Task: estimate the r²SCAN result for amorphous Hf66Zr34 oxynitride with 49% N (remark: a learned potential made the glass).
Answer: DC dielectric constant 25.876

Task: estimate the r²SCAN result for Ge35S13Te52 glass (remark: a learned potential made the glass).
Answer: DC dielectric constant 20.797

Q: What does r²SCAN give for Y0.4Sc0.29La0.17Zr0.14O1.57 glass (remark: a learned potential made the glass)?
A: The DC dielectric constant is 21.019.

Q: What does r²SCAN give for Si–H glass (53 at.% Si and 47 at.% H, mass density 1.778 g cm⁻³) (remark: a learned potential made the glass)?
A: The DC dielectric constant is 8.285.

Q: What does r²SCAN give for SiBOxNy glass (Si:B = 75:25, O:N = 86:14) (remark: a learned potential made the glass)?
A: The DC dielectric constant is 4.115.

Q: What does r²SCAN give for amorphous Si57Ca43 oxynitride with 28% N (remark: a learned potential made the glass)?
A: The DC dielectric constant is 10.623.

Task: estimate the r²SCAN result for Sn0.59Al0.27In0.14O1.795 glass (remark: a learned potential made the glass).
Answer: DC dielectric constant 12.699

Task: estimate the r²SCAN result for Hf0.91Al0.09O1.955 glass (remark: a learned potential made the glass).
Answer: DC dielectric constant 17.884